Simulation summary

We ran transition-state theory on rev-vdW-DF2//r2SCAN+rVV10 on the reaction W(CO)6 → W(CO)5* + CO (neutral ligand's displacement) on hydroxylated α-Al2O3(0001), with 15.3 bridging OH per nm² (1.37 nm² cell) (remark: not checked against measurements; a lower path may exist) and found that its common logarithm of the rate constant in s⁻¹ for the adsorbed reactant to cross the barrier at 300 °C is -1.2 and its common logarithm of the rate constant in s⁻¹ for the adsorbed reactant to cross the barrier at 400 °C is 0.9.
We ran PBEsol on HSE06 geometries on the N–vacancy complex (NO–VLa) in hexagonal lanthanum oxide (charge -3, spin 1/2, on the O site with 6 La at a mean 2.73 Å, about C1 symmetry, nucleus: La with 6 O at 2.37 to 2.78 Å and 1 N at 2.42 Å, 2.42 Å from the atom with the most spin) and found that its net spin within the atom's Voronoi cell is 0.064 electrons.
We ran DD-r2SCAN on Nb on C's site in C (Fd-3m) (net spin 1 μB at charge 0 and 2 μB at charge -1) (remark: such values missed their lab check) and found that its emission FWHM at 0 K for electron capture in charge state 0 is 0.16 eV and its full width at half maximum of the emission band at 0 K for hole capture at charge -1 is 0.14 eV.
We ran DFT-r2SCAN on Ge substituting for Si at the C-core basal-plane 90° Shockley partial in silicon carbide (#186) (4H polytype, Burgers vector 1/3⟨1-100⟩, line along ⟨11-20⟩, glide plane (0001), core structure: glide set, with the single-period reconstruction, one defect per 12.3 Å of line) and found that its nearest-neighbor distance of Ge in bulk, q = 0 is 1.95 angstrom, its Löwdin partial charge of Ge in the bulk for the 0 charge state is 0.89 e and its V_rel in bulk (charge state 0) is 3.0 Å^3.
When Gd at the Te position (GdTe) in α-tellurium dioxide (#92) is calculated with DFT-r2SCAN, the unpaired electron count excluding 4f shells at charge +2 is 1, the unpaired electron count excluding 4f shells at charge +1 is 0.0 and the unpaired electron count excluding 4f shells at charge -1 is 0.0.
When the reaction Ru(MeCp)2* → Ru(cyclo[C(CH2)CHCHCHCH])(MeCp)* + H* on Ru(0001) precovered with 7.5 NH per nm² (periodic surface cell of 1.59 square nanometres) is calculated with harmonic transition-state theory on optB88-vdW//rev-vdW-DF2 (remark: the same calculation in rev-vdW-DF2 missed its lab check on clean surfaces' barriers; the layer has a lower arrangement that the search missed; may be too fast, as any rise to the separated fragments isn't counted), the log10(k_f/s⁻¹) at 200 °C is 0.9, the log10(k_f/s⁻¹) at 300 °C is 3.0 and the log10(k_f/s⁻¹) at 400 °C is 4.5.
We ran DFT-r2SCAN on zirconium nitride (#225) (compressive loading in the [100] direction, uniaxial stress state) and found that its deformation energy (12% compressive strain) is 462.9 meV/atom.
We ran rev-vdW-DF2 on the band of the antisymmetric deformation of CH3 bonded to N (the higher in wavenumber of 2 such; 2 modes per cell) at the reacting site before the step SiMe3* → SiMe2* + Me* (earlier: SiMe3(NMe2) dissociates at its bond to NMe2) on pristine Ir(111) slab (slab model with a cell area of 1.0 nm²) (remark: such values missed their lab check in r2SCAN+rVV10) and found that its harmonic freq. (intensity-weighted avg.) is 1423 1/cm.
When the reaction SH* → S* + H* (decomposition of an adsorbed fragment; the group's H moves to a surface As atom that is bonded to its site) at two bonded surface atoms (Ga-SH and As-H) on GaAs (110) surface, otherwise clean (1.35 nm² simulation cell) is calculated with RPBE//r2SCAN+rVV10 (remark: not checked against measurements), the ΔE_rxn is 1.20 eV and the ΔE_r (product at best site found) is 0.76 eV.
When antipolar orthorhombic (Pbca) Hf0.5Zr0.5O2 (clamped to the polar phase's (101) plane at 0% biaxial strain, in its own lowest orientation, one quasi-random Hf16Zr16O64 cell) is calculated with r2SCAN+rVV10 (remark: not checked against measurements), the total energy difference with respect to the Pca2_1 ferroelectric film is -15.7 meV per formula unit.
When Sn-substituted C54-TiSi2(131) (one Ti site, 2.8 Å below the Si/Ti-terminated surface) (axis convention a < b < c) is calculated with BEEF-vdW on rescaled rev-vdW-DF2 geometries (remark: the same calculation in rev-vdW-DF2 missed its lab check on pure metals), the energy to substitute tin for titanium, with solid α-tin and solid titanium as reservoirs is 4.41 eV and the segregation energy relative to the equivalent site 4.6 Å below the surface (negative if this site is favored) is 0.14 eV.
We ran optB88-vdW//rev-vdW-DF2 on adsorbed HCHO → adsorbed HCO + adsorbed H on Rh(111) bearing 2.5 Me-amd ligands per nm² (1.57 nm² cell, Me-amd: N,N'-dimethylacetamidinate) (remark: the same calculation in rev-vdW-DF2 missed its lab check on clean surfaces' barriers; the clean surface's cell may differ in width) and found that its E_TS(covered) − E_TS(clean), both relative to the gas phase is -0.14 eV.
When gaseous Ru(allyl)Br (name: (allyl)bromoruthenium) is calculated with G0W0@ωB97X-D3(BJ)//ωB97X-D3(BJ) (remark: not checked against measurements), the negative of the energy of occupied level 13 relative to vacuum, counted from the highest, degenerate levels grouped is 12.3 eV, the negative of the energy of occupied level 14 relative to vacuum, counted from the highest, degenerate levels grouped is 12.4 eV, the negative of the energy of occupied level 15 relative to vacuum, counted from the highest, degenerate levels grouped is 14.1 eV, the negative of the energy of occupied level 16 relative to vacuum, counted from the highest, degenerate levels grouped is 14.7 eV, the negative of the energy of occupied level 17 relative to vacuum, counted from the highest, degenerate levels grouped is 15.6 eV and the negative of the energy of occupied level 18 relative to vacuum, counted from the highest, degenerate levels grouped is 17.3 eV.
When the Pt–S complex (PtSi–SSi) in diamond cubic silicon (#227) (charge +1, spin 1/2, about C1 symmetry, nucleus: Pt with 3 Si at 2.33 to 2.35 Å and 1 S at 2.45 Å, part of the defect and with the most spin) is calculated with PBEsol on HSE06 geometries, the net spin within the atom's Voronoi cell is 0.156 electrons.
When an N vacancy with 2 F atoms added near the interface between Si3N4 and the polar faces of Al0.25Ga0.75N (within amorphous Si3N4, 1.2 Å from interface 1 (Al0.25Ga0.75N (0001), metal face, against Si3N4)) is calculated with HISS (remark: one site in one model; not checked against measurements), the passivation energy ΔE_pass w.r.t. molecular F2 at E_F − E_VBM = E_g/2 in Al0.25Ga0.75N (< 0 if exothermic) is -9.17 eV and the passivation reaction energy (negative if exothermic) from 2 HF, releasing H2 (Fermi level at mid-gap of Al0.25Ga0.75N) is -3.08 eV.
We ran LAK on r2SCAN geometries on heavily Te-doped InN (P6₃mc) at a doping level of 4.5×10²⁰ cm⁻³ (1.39% of N replaced) (periodic charge-neutral doping, pristine r2SCAN lattice constants, SOC not included) (remark: the same calculation in HSE06 missed its lab check) and found that its calculated Δ(E_C − E_V) on doping for the host-like band edges is 0.007 eV.
When the reaction H2O + Si(OH)2(CH2OH)(OSiH3) → Si(OH)3(CH2OH) + SiH3(OH) in aqueous solution (in pure water, 1 M undissociated molecules, continuum solvation only) is calculated with PBE0-D3(BJ)/SMD//B3LYP-D4 (remark: checked against only a few measurements), the free-energy change ΔG from reactants to products at 25 °C is 6.2 kJ mol⁻¹.
When the reaction O-H* + Zr(MeCp)2Me(OMe) → O-Zr(MeCp)2(OMe)* + CH4 (first ligand exchange) on hydroxylated ZrO2(-111) of the monoclinic phase, with 4.5 bridging OH groups per nm² (computational cell spanning 1.33 nm^2) is calculated with rev-vdW-DF2//r2SCAN+rVV10 (remark: r2SCAN+rVV10 missed its lab check on barriers), the transition-state energy above the adsorbed reactants is 0.58 eV, the energy of the transition state with respect to the infinitely separated reactants is -0.86 eV, the reverse activation energy relative to the adsorbed products is 1.87 eV and the overall E_a (max. rise from any state to a later state, incl. desorption) is 0.58 eV.
We ran ωB97X-D3(BJ) on the gas-phase TS for protolytic formation of Mo(CH3O)Br3 from MoBr4 and CH3OH with release of HBr (on the S = 1 surface) and found that its length of the developing hydrogen–bromine bond is 1.57 angstrom and its Mayer bond order between the bond-forming H and Br atoms is 0.68.
When aluminum (#225) (relaxed [111] tensile loading at a fixed hydrostatic pressure of 8 GPa, with the pressurized crystal as the stress and strain reference) is calculated with DFT-r2SCAN (remark: past the first instability in r2SCAN), the ε_trans along [1-10] at ε_axial = +17.5% is -2.8 %.
We ran r2SCAN on HSE06 geometries on the Zr–O complex (Zr_Hf–O_i) in ferroelectric orthorhombic hafnium oxide (charge -1, spin 1/2, about C1 symmetry, nucleus: O with 3 Hf at 2.03 to 2.18 Å, 2.37 Å from the atom with the most spin) (remark: this charge is never the stable one; the electron may be partly the host's own; in a test radical the isotropic part was over 25% off the all-electron value) and found that its ¹⁷O isotropic hyperfine coupling constant is -4.73 MHz and its axial component of the ¹⁷O hyperfine tensor, (A∥ − A_iso)/2 is -3.58 MHz.
When the gas-phase abstraction reaction between Rh(Me-amd)(CO)2 and OH producing Rh(CH3NC(CH3)NCH2)(CO)2 plus H2O (Me-amd: N,N'-dimethylacetamidinate) is calculated with ωB97X-D3(BJ), the reaction entropy ΔS_r (298 K, 1 bar) is -1.3 J/(mol K).
When H interstitial near the o-HfO2(100)/a-SiO2 interface (0.9 Å from interface 1 in a-SiO2, bonded to 1 O for q = +1 and to 1 Si for q = -1) is calculated with HISS (remark: one site in one model; a metastable level in HSE06; the H stays a proton, with its electrons on the stack's own atoms; the same calculation in HSE06 missed its lab check), the trap level E_t(+1/0) referenced to E_V of orthorhombic HfO2 is 6.54 eV and the trap level E_t(0/-1) referenced to E_V of orthorhombic HfO2 is 2.87 eV.
When Li at the Mg position (LiMg) in magnesium oxide (#225) (charge +1, spin 1, about Cs symmetry, nucleus: Li with 6 O at 1.96 to 2.31 Å, part of the defect, 2.31 Å from the atom with the most spin) is calculated with PBEsol on HSE06 geometries (remark: HSE06, which gave the structure, may spread the hole too far), the a_iso(⁷Li) is -1.66 MHz, the ⁷Li dipolar hyperfine coupling T (A∥ = a_iso + 2T) is 0.29 MHz, the ⁷Li quadrupole coupling constant (QCC) is -0.05 MHz and the net spin within the atom's Voronoi cell is 0.000 electrons.